Ba4Mg2In2Si3Ge in Fmm2, ε = +1% along [001], all other strain components zero
functional: PBEsol
N(E) within ~0.4 eV of EF: 0.486 states/eV per atom
elastic strain energy: 0.867 meV per atom
stress along the uniaxial loading direction (positive for tension): 0.935 GPa

Nb2CN in Pm, (100) in-plane biaxial strain of -2%
functional: r2SCAN
N(E) within ~0.4 eV of EF: 0.351 states/eV per atom
elastic strain energy: 16.10 meV per atom
mean biaxial stress (tension positive): -11.94 GPa

cadmium(II) selenide in P-6m2
functional: PBE+D4
N(E) within ~0.4 eV of EF: 0.338 states/eV per atom
total energy per atom referenced to the wurtzite (B4) structure: 256.7 meV per atom

V2TaNbO8 in Imm2, spins ferromagnetic
functional: RPBE
N(E) within ~0.4 eV of EF: 0.358 states/eV per atom
spin polarization near the Fermi level: 92.23 %
maximum site-projected spin moment: 1.373 μB